Computed values

| Formula | Symmetry | Theory | Bulk elastic modulus [GPa] |
|---|---|---|---|
| LaI2Cl | I4/m | r2SCAN+rVV10 | 25 |
| Ba3Ag4 | R-3 | r2SCAN+rVV10 | 29 |
| Ba4Bi2Se | I-42d | r2SCAN meta-GGA | 26 |
| Mo4N5 | C2/m | r2SCAN meta-GGA | 333 |
| GaCl2F | P-1 | r2SCAN+rVV10 | 23 |
| Sr6YPd17 | R3m | r2SCAN meta-GGA | 90 |
| La2FeIr3 | R-3m | r2SCAN meta-GGA | 154 |
| LuMn26Co27 | Pm-3m | r2SCAN meta-GGA | 183 |